optB88-vdW predicts that the (111) surface of Pd (space group Fm-3m) (4.5 Å film) has a γ_surf of 1.64 J m⁻². Experimentally, Pd (fcc, Fm-3m) has a mean surface energy of 2.1 J/m². LDA gives the N3ScW(001) surface (space group P21/m, No. 11) (15.0 Å film) (remark: doubtful: it includes the strain energy of another functional's geometry) a γ_surf of 1.18 J m⁻².